Q: What does r2SCAN+rVV10 give for BiPuS4Tl2 (P2/m)?
A: The calculated minimum direct band gap is 0.72 eV and the bandgap calculated with spin–orbit coupling (SOC) is 0.05 eV.